the study of a defect (r²SCAN, against HSE06's band edges) run on Ba2As7I in P2_13, H_i finished: defect formation energy (DFE) with E_F at the center of the band gap, under defect-favoring growth conditions = 1.52 eV, defect formation energy of interstitial hydrogen in the +1 charge state for E_F at the top of the valence band = 0.38 eV
the study of a defect (r²SCAN, against HSE06's band edges) run on ordered BeTe0.8Se0.2 in I-4, Sb_Te finished: defect formation energy (DFE) with E_F at the center of the band gap, under defect-favoring growth conditions = 0.51 eV
the study of a defect (r²SCAN, against HSE06's band edges) run on 3R-copper(I) aluminate, Be_Al finished: defect formation energy (DFE) with E_F at the center of the band gap, under defect-favoring growth conditions = 0.69 eV
the study of a defect (r²SCAN+rVV10, against HSE06's band edges) run on InBe2LiTe4 in I-4, H_i finished: defect formation energy (DFE) with E_F at the center of the band gap, under defect-favoring growth conditions = 2.04 eV
the study of a defect (r²SCAN, against HSE06's band edges, with one trapped carrier's self-interaction removed) run on TaCu2TlS4 in Ama2, Hf_Ta finished: defect formation energy (DFE) with E_F at the center of the band gap, under defect-favoring growth conditions = 0.49 eV
the study of a defect (r²SCAN+rVV10, against HSE06's band edges) run on Al4Sb2Te3 in Imm2, H_i finished: defect formation energy (DFE) with E_F at the center of the band gap, under defect-favoring growth conditions = 1.25 eV
the study of a defect (r²SCAN, against HSE06's band edges) run on ScAl3N4 in Cmmm, interstitial Cu finished: defect formation energy (DFE) with E_F at the center of the band gap, under defect-favoring growth conditions = 5.17 eV, Cu_i formation energy (E_F at midgap, elemental Cu reference) = 5.17 eV
the study of a defect (r²SCAN, against HSE06's band edges, with one trapped carrier's self-interaction removed) run on InAgSi2O6 in C2/c, N_O finished: defect formation energy (DFE) with E_F at the center of the band gap, under defect-favoring growth conditions = 4.86 eV